Computed values

r2SCAN predicts that ScCuP2Se6 (No. 163) has a ΔEf of -0.60 eV per atom.
r2SCAN predicts that CsMg2F5 (Imma) has an atomic volume of 16.0 Å^3/atom.
r2SCAN predicts that Ra4CoO5 (P4/nmm) has a ρ of 8.48 g/cm^3, an energy relative to competing phases of 44 meV/atom and an atomisation energy per atom of 4.73 eV per atom.
r2SCAN+rVV10 predicts that Bi2La (No. 12) has a ρ of 9.62 g/cm^3, an energy relative to competing phases of -18 meV/atom, an atomisation energy per atom of 4.00 eV per atom and a DOS at the Fermi level of 0.39 per eV per atom.
r2SCAN+U predicts that Na3CoF6 (P21/c) has an atomic volume of 12.1 Å^3/atom.
r2SCAN gives AlTi2 (No. 194) an atomic volume of 16.4 Å^3/atom.
r2SCAN gives Bi2Mn4N (No. 141) a ρ of 7.25 g/cm^3, an energy relative to competing phases of 279 meV/atom, an atomisation energy per atom of 3.14 eV per atom and a DOS at the Fermi level of 0.33 per eV per atom.
optB86b-vdW gives SnLu2Br8 (No. 3) a ρ of 5.05 g/cm^3.
r2SCAN predicts that cobalt(II) sulfide (CoS) (No. 186) has a ΔEf of -0.49 eV per atom. When CoS (P63/mmc) is measured, the formation enthalpy is -82.8 kJ/mol.
r2SCAN predicts that V2CN (No. 166) has a ΔEf of -0.87 eV per atom.
r2SCAN predicts that MnSc2Si2 (No. 127) has a net spin moment of 0.00 μB per atom.
HSE06+D3 predicts that HgAgSI (No. 51) has a ΔEf of -0.27 eV per atom.
r2SCAN+U+rVV10 predicts that CsCrNbCl6 (Cc) has a net spin moment of 0.00 μB per atom.
PBEsol gives M'-type lutetium tantalate a ΔEf of -3.29 eV per atom.
an optimally tuned hybrid (PBE-based) predicts that gallium oxyhydroxide (GaO(OH)) (No. 8) has a tuned short-range exact-exchange mixing parameter of 26.8 % and a spatial spread of the Wannier orbital on which the hybrid functional is tuned of 0.98 Å².
r2SCAN predicts that BaPtC4N4 (No. 12) (NM calculation) has a ρ of 3.62 g/cm^3 and an atomisation energy per atom of 5.98 eV per atom.
r2SCAN+U predicts that TiPbF6 (No. 225) has a ρ of 3.78 g/cm^3 and an energy relative to competing phases of -6 meV/atom.
HSE06 predicts that sodium zinc antimonide (NaZnSb) (No. 186) has a ΔEf of -0.39 eV per atom.
PBE gives ULuBa2O6 (No. 14) a ρ of 7.93 g/cm^3, an energy relative to competing phases of -75 meV/atom and an atomisation energy per atom of 6.55 eV per atom.
r2SCAN gives A15 vanadium-gallium (No. 223) a net spin moment of 0.00 μB per atom.
r2SCAN predicts that TlLu3N (No. 221) has a K0 of 105 GPa.
HSE06 predicts that TlLiO2 (No. 166) has a calculated E_gap of 2.07 eV.
r2SCAN predicts that Sc2BC2 (No. 139) has a C p-projected N(EF) of 0.053 per eV per atom of any kind.
DD-r2SCANH with spin-orbit coupling gives NiSe6Br2 (No. 2) an Eg^dir − Eg (DD-r2SCANH) of 0.00 eV.